Computed values

PBEsol ΔSCF on HSE06 geometries gives a Si atom (bonded to 1 F at 1.61 Å and 3 Si at 2.36 to 2.42 Å; bonded to the added F; 0.8 Å into the Si from the interface) at a Si dangling bond (backed by three Si) with added F (charge 0; 0.1 Å into the Si from the interface) in a stack of (001)Si/SiO$_2$ structure (model no. 3) (remark: atoms' shifts narrowly missed their lab check; one small model of the interface; the frozen core made Si's shifts 12% too large in test molecules) a Si 2p CLS vs. the same atom with the defect absent of 0.98 eV, a Si 2p chemical shift due to initial-state effects, relative to the same atom in the defect-free system of 0.86 eV and a contribution of final-state screening to the silicon 2p XPS shift compared with the same atom without the defect of 0.12 eV.